DFT results

## La₂FeAlO₆ in P4/mmm
MACE-MPA-0 (machine-learned potential) results
remark: without LO-TO splitting
highest-frequency Γ mode without LO–TO splitting: 592 1/cm

## rock-salt NbC in Fm3̄m, (001) biaxial strain, ε = +2.25%
MEAM (force field) results
remark: without LO-TO splitting
highest-frequency Γ mode without LO–TO splitting: 573 1/cm
expt.: unstrained NbC (Fm-3m): zone-centre TO phonon = 17 THz (zone-centre optical mode, TO and LO not distinguished)

## Li₃Cd in Fm3̄m, lattice parameters set to Li₃Pt values
LDA results
remark: without LO-TO splitting
highest-frequency Γ mode without LO–TO splitting: 498 1/cm

## Ba2SnTiO6 in P4/mmm, +3% biaxial strain in the (001) plane
rigid-ion Morse (force field) results
remark: without LO-TO splitting
highest-frequency Γ mode without LO–TO splitting: 741 1/cm